Simulation summary

ZnBeTe2 (space group P-4m2) by an optimally tuned hybrid (PBE-based) → tuned share of exact exchange at short range 34.4 %, spread of the Wannier function that it's tuned on 3.24 Å²
La(CN2)Cl (space group P21/m, #11) by Boltzmann equation in r2SCAN → share of the lattice thermal conductivity that is tunnelling between modes at 300 K by the Boltzmann equation in r2SCAN 5.37 %, ratio of the best direction's lattice thermal conductivity to the worst's at 300 K by the Boltzmann equation in r2SCAN 1.53, lattice thermal conductivity in its worst direction at 300 K by the Boltzmann equation in r2SCAN 2.76 W/(m K), mean width of the phonons, as a share of their frequency, at 300 K by the Boltzmann equation in r2SCAN 1.98 %, mean lattice thermal conductivity at 300 K by the Boltzmann equation in r2SCAN 3.67 W/(m K), mean lattice thermal conductivity in r2SCAN at 300 K in grains of 20 nm 1.93 W/(m K)